First-principles data

When an adsorbed layer of NO on Al-terminated Al3Ta(110) (1.4 nm² cell) is calculated with rev-vdW-DF2 (remark: not checked against measurements; the surface itself rearranges; at best metastable in rev-vdW-DF2), the average adsorption energy per adsorbate at a coverage of 5.7 nm⁻² (negative if bound) is -2.48 eV.
When an O atom (bonded to 2 In and 2 Zn; 3.26 Å from the defect) at an O vacancy holding two H (charge 0; as two H on metals; the missing O was bonded to 2 In and 1 Zn; nearest metals In at 2.1 Å, In at 2.1 Å, Zn at 2.2 Å, In at 3.2 Å and Zn at 3.2 Å) in amorphous indium gallium zinc oxide with an atomic ratio of In:Ga:Zn = 5:1:3 is calculated with DFT (r2SCAN) (remark: such values missed their lab check; a learned potential made the glass), the ¹⁷O NMR quadrupolar coupling parameter C_Q is 5.26 MHz and the quadrupolar asymmetry parameter η_Q is 0.13.
When the gas-phase dissociation Ni(PMe3) → Ni + PMe3 is calculated with PBE0-D3(BJ)//ωB97X-D3(BJ) (remark: not checked against measurements; the double hybrid and the other functionals disagree; a ground state's spin is unsure), the bond cleavage energy at 0 K is 1.06 eV.
We ran DFT (r2SCAN) on interstitial O in CoSi (P213) (most stable site, O next to 2 Si and 2 Co) (remark: rough, from a coarse k-mesh) and found that its relaxation volume ΔV_rel is 11.5 Å^3.
We ran HSE06 ΔSCF on r2SCAN+rVV10 geometries on a C atom (in C3H9Si; bonded to 3 H and Si; one of 3 alike) of the adsorbed product of the step O-H* + SiMe3(NMe2) → O-SiMe3* + HNMe2 on (001)-oriented monoclinic HfO2 after surface hydroxylation (7.6 × 10¹⁴ OH/cm² in bridging sites) (coverage 0.95 per nm²) (remark: its lab check passed, but had no case like this; the product may have lower forms) and found that its C 1s binding energy (referenced to the vacuum level of the adsorbate-free surface, calibrated to one measured line) is 289.03 eV.
When dissociative electron ionisation of an isolated VOBr2 molecule into VBr2⁺, atomic oxygen and 2 outgoing electrons is calculated with B2GP-PLYP-D3(BJ)//ωB97X-D3(BJ) (remark: not checked against measurements), the thermochemical threshold E_th(0 K) is 15.03 eV.
We ran rev-vdW-DF2 on the W adatom defect in free-standing monolayer MoSe2 (2H phase) (remark: the same atoms are lower as another defect; not checked against measurements) and found that its neutral defect formation energy referenced to bcc W is 5.62 eV.
We ran r2SCAN+rVV10 on a free-standing (0001) film of 7 cation layers cut from wurtzite (P63mc) AlN (2×2 cell, with 3 × (OH⁻ added on the positive face and H⁺ added on the negative face) per 33 Å² cell) (remark: not checked against measurements) and found that its interlayer spacing between cation layers 1 and 2 (numbered from the positively polarized surface) is 2.699 angstrom, its interlayer spacing between cation layers 2 and 3 (numbered from the positively polarized surface) is 2.492 angstrom, its interlayer spacing between cation layers 3 and 4 (numbered from the positively polarized surface) is 2.497 angstrom, its interlayer spacing between cation layers 4 and 5 (numbered from the positively polarized surface) is 2.497 angstrom, its interlayer spacing between cation layers 5 and 6 (numbered from the positively polarized surface) is 2.496 angstrom and its interlayer spacing between cation layers 6 and 7 (numbered from the positively polarized surface) is 2.500 angstrom.
When gaseous OsMe⁺ (cation of: methylosmium) is calculated with ωB97M-V//ωB97X-D3(BJ), the lowest-energy spin multiplicity is 5.
When ZrRuSi (P-62m) (r2SCAN structure) is calculated with PBEsol + Boltzmann transport with a constant relaxation time (remark: the same calculation in r2SCAN missed its lab check on Hall coefficients for a constant mean free path; so anisotropic that a polycrystal's value can lie far from the mean), the ordinary R_H at 295 K (H ∥ a, low-field limit, negative if electron-like) is -0.949 ×10⁻¹⁰ m³/C, the normal Hall coefficient at 295 K in a weak magnetic field parallel to c (negative for n-type conduction) is -5.66 ×10⁻¹⁰ m³/C and the orientation-averaged normal Hall coefficient at 295 K (low field, negative for n-type conduction) is -2.52 ×10⁻¹⁰ m³/C.
When the Co(CH3)Cl* fragmentation step giving CoCl* + CH3* on an Co(0001) slab is calculated with RPBE//rev-vdW-DF2, the activation energy (E_a) relative to the adsorbed reactant state is 0.53 eV.
When a neutral Si atom interacting with a neutral Tc atom in vacuum (lowest electronic state found, relative to the separate atoms) is calculated with scalar-relativistic PBE0 (remark: not checked against measurements), the interaction potential at an internuclear distance of 1.1 Å is 62.39 eV, the interaction potential at an internuclear distance of 1.2 Å is 38.86 eV, the interaction potential at an internuclear distance of 1.3 Å is 23.52 eV, the interaction potential at an internuclear distance of 1.4 Å is 13.80 eV, the interaction potential at an internuclear distance of 1.5 Å is 7.122 eV and the interaction potential at an internuclear distance of 1.6 Å is 2.734 eV.
When the reaction Ru(tmm)(CO)3 → Ru(tmm)(CO)2* + CO* (Ru(tmm)(CO)3 = tricarbonyl(trimethylenemethane)ruthenium) at a full inhibitor layer of butylphosphonic acid (bound by BuPO3H2 → PC4H10O3* + ½ H2; 5.6 per nm²), less one molecule per cell, on bare TiN(100) (1.78 nm² cell) is calculated with rev-vdW-DF2//r2SCAN+rVV10 (remark: not checked against measurements; from a constrained structure, not a true saddle), the apparent barrier (transition state vs. separated reactants) is 3.77 eV, the transition-state energy relative to the adsorbed state is 4.21 eV and the change in transition-state energy on inhibition, inhibited minus uninhibited, most favourable site on each surface is 4.07 eV.
When one NO molecule in a-SiC:H with 42 at.% H (modeled as Si40C44H60) (at one cell's bottleneck, in a ring of 9 Si and 9 C atoms, centred 1.84 Å from the nearest atom of the undisturbed glass, closest contact N to H 1.84 Å) is calculated with transition-state theory on r2SCAN+rVV10 (remark: not checked against measurements; the glass is a bond-switching model; the search can miss sites where the gas takes an electron or reacts; for the intact gas, which may also react with the glass; uncertain by an order of magnitude or more; a real film may be far more permeable), the log10 of that cell's dilute-gas permeability in mol/(m s Pa) at 25 °C is -39.1, the log10 of that cell's dilute-gas permeability in mol/(m s Pa) at 200 °C is -30.5 and the log10 of that cell's dilute-gas permeability in mol/(m s Pa) at 400 °C is -26.1.
When C-substituted SiGe (F-43m, 3.7% C occupancy on the Si site, 8.7×10²⁰ cm⁻³) (ordered alloy, periodic array of neutral dopants, at the undoped r2SCAN lattice, no spin-orbit coupling) is calculated with DFT (r2SCAN) (remark: not checked against measurements), the electron–dopant scattering potential (rms matrix element × cell volume) for states 1.07 Å⁻¹ apart and 0.12 eV from the band edge is 26 eV Å³.
When the (102) facet of PtSi (platinum monosilicide) (Pnma) (outer planes as cut: Pt/Si/Pt/Pt at depths of 0.0/0.1/0.7/1.3 Å, axes: 5.7 × 3.6 × 6.0 Å) is calculated with RPBE//rev-vdW-DF2 (remark: not checked against measurements), the WF is 4.5 eV. Experiment gives PtSi (Pnma) a work function of 5.4 eV (300 K).